crystal & symmetry & system & theory & result \\
\hline
Li2BaSi & Pmmn, #59 & - & r2SCAN meta-GGA & current spin polarisation (positive for majority spin) 0.00 %; minimum directional plasma frequency 0.63 eV; highest Drude plasma frequency along any direction 0.97 eV; product of bulk resistivity and electron mean free path 216.0 10⁻¹⁶ Ω m²; ρλ along the best axis 148.9 10⁻¹⁶ Ω m²; ρ_0λ along the worst transport axis 298.2 10⁻¹⁶ Ω m² \\
NaAlTe2 & I4/mcm & (110) surface & r2SCAN+rVV10 & specific surface energy 0.26 J m⁻² \\